First-principles data

Formula; Space group; Case; Theory; Remark; Result
OsSbS; #14; (100) surface, S termination above Os, from the bulk band edges; r²SCAN; -; VBM depth below vacuum 5.13 eV
InGaZnO4; P2/m; Sn on In's site next to W on In's site, an ordered alloy; PBE0; -; "E_b ((Sn_In-W_In)^{•••} formed from Sn_In^{•} + W_In^{••}, positive = bound) -0.69 eV; E_b ((Sn_In-W_In)^{••} formed from Sn_In^{•} + W_In^{•}, positive = bound) -0.37 eV"
Si; Fd-3m; C migration by the vacancy mechanism, diamond-cubic, on Si's site, paired with a vacancy of Si, charge -1, unpaired electrons: 1; HSE; -; "3D migration barrier 2.83 eV; energy of the highest saddle point for an impurity jump 2.78 eV"
Ge; -; complex formed by a boron substitutional and a bismuth substitutional; r²SCAN; -; "lowest energy found relative to the nearest-neighbour configuration for defects 4.01 Å apart in charge state 0 0.13 eV; lowest energy found relative to the nearest-neighbour configuration for defects 4.71 Å apart in charge state 0 0.22 eV; lowest energy found relative to the nearest-neighbour configuration for defects 5.68 Å apart in charge state 0 0.23 eV"
Mo5Ge3; #140; single arsenic impurity atom; r²SCAN; it replaces Ge; "ΔH_soln (at solute saturation) 0.65 eV; solute-induced volume change -0.2 Å³ per solute atom"
Cd4TeSe3; P-43m; N on Se's site, in the growth that favours it most; r2SCAN+rVV10 with HSE06 band edges; further charges may be stable; formation energy with the Fermi level at midgap 2.95 eV
AlTa2O6; #136; (100) surface, O termination above 2 O, from the bulk band edges; HSE; -; E_vac − E_CBM 3.66 eV
CsScMo2O8; #164; magnesium dopant on a scandium site; r2SCAN with HSE06 band edges; further charges may be stable; "(0/-) defect level above the top of the valence band 1.41 eV; (0/-) defect level below the bottom of the conduction band 3.80 eV"
FeScO2Br2; #25; -; r2SCAN+U+rVV10; -; "E_hull 30 meV per atom; crystal density 4.24 g cm⁻³"
bismuthinite (Bi2S3); Pnma; (201) surface, ending in S over 2 Bi, from the bulk band edges; HSE; -; VBM depth below vacuum 5.98 eV
C2H7GdO8S; #2; (001) surface, H termination above H; r2SCAN+rVV10; -; magnetic moment within the atomic spheres of the uppermost Gd atoms 6.89 μ_B
Ag2MgSiSe3S; #8; fluorine dopant on a selenium site, 4b (0.11 0.23 0.71), allowed μ_i giving the lowest defect E_form; r2SCAN with HSE06 band edges; -; formation energy with the Fermi level at midgap 1.71 eV
cubic BAs; F-43m; C on As's site next to a vacancy of As; HSE; C_As–v_As(-1) can rearrange into a lower defect; net spin moment at charge -1 1 μ_B
Zr4CO; #10; (100) surface, 2 Zr termination above CO; r²SCAN; -; WF 4.26 eV
MgHg3S4; #215; cerium dopant on a mercury site, at the allowed chemical potentials that minimize its formation energy; r2SCAN+rVV10 with HSE06 band edges; further charges may be stable; formation energy with the Fermi level at midgap 0.90 eV
C3H4BN2Cl3; #2; chlorine vacancy, on the 2i (0.26, 0.25, 0.94) site; r2SCAN+rVV10 with HSE06 band edges; -; "ZPL energy for electron capture by the 0 charge state 3.22 eV; Franck–Condon shift for electron capture at charge 0 3.30 eV"
walstromite (BaCa2Si3O9); -; potassium dopant on a barium site, at the allowed chemical potentials that minimize its formation energy; r2SCAN with HSE06 band edges; further charges may be stable; "ΔE_f(q = +1) with the Fermi energy at the VBM 1.18 eV; ΔE_f(q = 0) with the Fermi energy at the VBM 0.83 eV; ΔE_f(q = -1) with the Fermi energy at the VBM 2.50 eV"
Cu2Sb; P4/nmm; neutral Sb vacancy, Sb-rich; r²SCAN; ends as Cu on Sb's site beside a vacancy of Cu; formation enthalpy 0.80 eV
Cd2SnGeP4; #82; aluminum dopant on a tin site, at the allowed chemical potentials that minimize its formation energy; r2SCAN with HSE06 band edges; -; "ΔE_f(q = +1) with the Fermi energy at the VBM 1.08 eV; ΔE_f(q = 0) with the Fermi energy at the VBM 0.91 eV; ΔE_f(q = -1) with the Fermi energy at the VBM 0.94 eV"
ThCr2Si2-type SmIr2Si2; -; single iron impurity atom; r²SCAN; it replaces Ir; "ΔH_soln (at solute saturation) -0.05 eV; solute-induced volume change -2.6 Å³ per solute atom"
cristobalite-type BAsO4; -; boron antisite on the arsenic site; HSE; -; "(0/-) defect level above the top of the valence band 2.57 eV; (0/-) defect level below the bottom of the conduction band 4.29 eV; (-/2-) defect level above the top of the valence band 3.67 eV; (-/2-) defect level below the bottom of the conduction band 3.19 eV"
CuP2; #14; (001) surface, CuP termination above P; r²SCAN; -; WF 4.78 eV
MgO; Fm-3m; F on O's site next to F on O's site; HSE; -; "net spin moment at charge +2 0 μ_B; net spin moment at charge 0 0 μ_B"
Ag2GeTeS2; Imm2; (010) surface, ending in Ag over S; r2SCAN+rVV10; -; surface formation energy 0.40 J m-2